Simulation summary

amorphous In-Ga-Zn oxide (In:Ga:Zn = 1:4:1), O atom (bonded to 1 Ga and 2 Zn; 3.41 Å from the defect) at an O vacancy (charge 0; the missing O was bonded to 3 Ga; nearest metals Ga at 1.2 Å, Ga at 1.7 Å, Ga at 3.0 Å, Zn at 3.1 Å and Ga at 3.5 Å) by HSE06 on r²SCAN geometries (remark: such values missed their lab check; a learned potential made the glass) → ¹⁷O quadrupole coupling C_Q (eQV_zz/h) -3.42 MHz
amorphous In-Ga-Zn oxide (In:Ga:Zn = 2:3:1), O atom (bonded to 2 Ga and 1 Zn; 3.73 Å from the defect) at interstitial H (charge +1; as a hydroxyl; nearest metals Ga at 2.4 Å, In at 2.5 Å, Ga at 2.5 Å, Ga at 2.8 Å and Ga at 3.0 Å) by LAK on r²SCAN geometries (remark: such values missed their lab check; a learned potential made the glass; includes a lasting rearrangement of the glass) → ¹⁷O quadrupole coupling C_Q (eQV_zz/h) 5.49 MHz
amorphous In-Ga-Zn-O (In:Ga:Zn = 10:1:1), O atom (bonded to 2 In and 1 Zn; 1.42 Å from the defect) at interstitial H (charge +1; as a hydroxyl; nearest metals In at 2.5 Å, In at 2.6 Å, In at 2.6 Å, In at 2.7 Å and In at 3.2 Å) by HSE06 on r²SCAN geometries (remark: such values missed their lab check; a learned potential made the glass) → ¹⁷O quadrupole coupling C_Q (eQV_zz/h) 5.71 MHz
Ga-Zn-O in the amorphous phase (Ga:Zn at. ratio 5:1), O atom (bonded to 3 Ga; 2.92 Å from the defect) at an O vacancy with one H 2.1 Å away (charge -1; as H on metal; the missing O was bonded to 3 Ga; the metals nearest to the vacant site are Ga at 1.5 Å, Ga at 1.7 Å, Ga at 2.5 Å, Ga at 3.5 Å and Zn at 3.5 Å) by LAK on r²SCAN geometries (remark: such values missed their lab check; a learned potential made the glass; metals trap two of the electrons) → ¹⁷O quadrupole coupling C_Q (eQV_zz/h) 5.81 MHz
InGaZnO4 in the amorphous phase, O atom (bonded to 2 In and 1 Zn; to 2 In and 2 Ga without the defect; 3.24 Å from the defect) at an O vacancy holding one H (charge -1; as H on metal; the missing O was bonded to 1 In and 2 Ga; nearest metals Ga at 1.7 Å, Ga at 1.8 Å, In at 2.4 Å, Zn at 2.8 Å and Zn at 3.2 Å) by LAK on r²SCAN geometries (remark: such values missed their lab check; a learned potential made the glass; metals trap two of the electrons, and in HSE06 such forms are almost never as stable as charge +1) → ¹⁷O quadrupole coupling C_Q (eQV_zz/h) -3.36 MHz
In-Ga-O in the amorphous phase (In:Ga at. ratio 1:5), O atom (bonded to 3 Ga; 3.36 Å from the defect) at an O vacancy (charge 0; the missing O was bonded to 3 Ga; nearest metals Ga at 1.5 Å, Ga at 1.6 Å, Ga at 2.3 Å, In at 3.5 Å and Ga at 3.7 Å) by r²SCAN (remark: such values missed their lab check; a learned potential made the glass) → ¹⁷O quadrupole coupling C_Q (eQV_zz/h) 6.05 MHz, quadrupole asymmetry parameter η 0.12
In-Zn-O in the amorphous phase (In:Zn at. ratio 1:1), O atom (bonded to 2 In and 1 Zn; to 3 In and 1 Zn without the defect; 3.63 Å from the defect) at an O vacancy with one H 2.2 Å away (charge -1; as H on metal; the missing O was bonded to 2 In and 1 Zn; the metals nearest to the vacant site are In at 1.6 Å, In at 1.8 Å, Zn at 2.3 Å, In at 3.2 Å and In at 3.3 Å) by HSE06 on r²SCAN geometries (remark: such values missed their lab check; a learned potential made the glass; the structure isn't a minimum in HSE06; it may ionize in a larger cell; metals trap two of the electrons, and in HSE06 such forms are almost never as stable as charge +1; the sign means little, as η is near 1) → ¹⁷O quadrupole coupling C_Q (eQV_zz/h) -3.64 MHz
amorphous In-Ga-Zn oxide (In:Ga:Zn = 1:2:1), O atom (bonded to 2 In, 1 Ga and 1 Zn; 3.18 Å from the defect) at interstitial H (charge +1; as a hydroxyl; nearest metals Ga at 2.5 Å, In at 2.7 Å, In at 3.0 Å, Zn at 3.0 Å and Ga at 3.1 Å) by r²SCAN (remark: such values missed their lab check; a learned potential made the glass) → ¹⁷O quadrupole coupling C_Q (eQV_zz/h) 2.35 MHz, quadrupole asymmetry parameter η 0.27
Ga-Zn-O in the amorphous phase (Ga:Zn at. ratio 1:1), O atom (bonded to 1 Ga and 2 Zn; 1.57 Å from the defect) at interstitial H (charge +1; as a hydroxyl; nearest metals Zn at 2.5 Å, Ga at 2.5 Å, Ga at 2.5 Å, Ga at 2.6 Å and Zn at 2.8 Å) by r²SCAN (remark: such values missed their lab check; a learned potential made the glass; includes a lasting rearrangement of the glass) → ¹⁷O quadrupole coupling C_Q (eQV_zz/h) -4.01 MHz, quadrupole asymmetry parameter η 0.83
amorphous In-Ga-Zn-O (In:Ga:Zn = 3:2:1), O atom (of a hydroxyl; neighbours Zn at 2.14 Å (which has 5 O), In at 2.18 Å (5 O), In at 2.36 Å (6 O), In at 2.50 Å (6 O); H at 0.978 Å; 0.98 Å from the defect) at interstitial H (charge +1; as a hydroxyl; nearest metals In at 2.3 Å, In at 2.5 Å, In at 2.6 Å, Zn at 2.7 Å and In at 2.8 Å) by r²SCAN (remark: such values missed their lab check; a learned potential made the glass) → ¹⁷O quadrupole coupling C_Q (eQV_zz/h) -5.29 MHz, quadrupole asymmetry parameter η 0.21
amorphous Ga2O3, O atom (bonded to 3 Ga; 2.62 Å from the defect) at an O vacancy holding one H (charge +1; as H on metal; the missing O was bonded to 3 Ga; nearest metals Ga at 1.9 Å, Ga at 2.1 Å, Ga at 2.1 Å, Ga at 3.0 Å and Ga at 3.2 Å) by LAK on r²SCAN geometries (remark: such values missed their lab check; a learned potential made the glass) → ¹⁷O quadrupole coupling C_Q (eQV_zz/h) 5.12 MHz
amorphous In-Ga-Zn-O (In:Ga:Zn = 5:1:6), O atom (bonded to 2 In, 1 Ga and 1 Zn; 3.46 Å from the defect) at an O vacancy (charge +2; the missing O was bonded to 2 In and 1 Ga; nearest metals Ga at 1.8 Å, In at 2.4 Å, In at 2.6 Å, Zn at 3.2 Å and In at 3.5 Å) by LAK on r²SCAN geometries (remark: such values missed their lab check; a learned potential made the glass) → ¹⁷O quadrupole coupling C_Q (eQV_zz/h) -1.85 MHz
amorphous In-Ga-Zn-O (In:Ga:Zn = 2:1:3), O atom (bonded to 4 Zn; 2.57 Å from the defect) at interstitial H (charge -1; as a hydroxyl; nearest metals Zn at 2.3 Å, Zn at 2.4 Å, Ga at 2.7 Å, Zn at 2.9 Å and Ga at 3.0 Å) by LAK on r²SCAN geometries (remark: such values missed their lab check; a learned potential made the glass; it may ionize in a larger cell; metals trap two of the electrons, and in HSE06 such forms are almost never as stable as charge +1) → ¹⁷O quadrupole coupling C_Q (eQV_zz/h) 2.97 MHz
In-Zn-O in the amorphous phase (In:Zn at. ratio 1:2), O atom (bonded to 2 In and 2 Zn; 2.64 Å from the defect) at interstitial H (charge -1; as H on metal; nearest metals In at 1.8 Å, Zn at 1.9 Å, Zn at 2.1 Å, In at 2.9 Å and In at 2.9 Å) by HSE06 on r²SCAN geometries (remark: such values missed their lab check; a learned potential made the glass; usually not the lowest form at this charge) → ¹⁷O quadrupole coupling C_Q (eQV_zz/h) -3.08 MHz
In-Zn-O in the amorphous phase (In:Zn at. ratio 5:1), O atom (bonded to 3 In; 3.00 Å from the defect) at an O vacancy holding one H (charge -1; as H on metal; the missing O was bonded to 3 In; nearest metals In at 1.8 Å, In at 2.1 Å, In at 2.4 Å, In at 3.4 Å and In at 3.6 Å) by LAK on r²SCAN geometries (remark: such values missed their lab check; a learned potential made the glass; it may ionize in a larger cell; metals trap two of the electrons, and in HSE06 such forms are almost never as stable as charge +1) → ¹⁷O quadrupole coupling C_Q (eQV_zz/h) 4.50 MHz
In-Ga-O in the amorphous phase (In:Ga at. ratio 2:1), O atom (bonded to 3 In; 2.33 Å from the defect) at an O vacancy (charge +2; the missing O was bonded to 3 In and 1 Ga; nearest metals In at 2.4 Å, Ga at 2.5 Å, In at 2.5 Å, In at 2.6 Å and Ga at 3.3 Å) by LAK on r²SCAN geometries (remark: such values missed their lab check; a learned potential made the glass; includes a lasting rearrangement of the glass) → ¹⁷O quadrupole coupling C_Q (eQV_zz/h) 6.36 MHz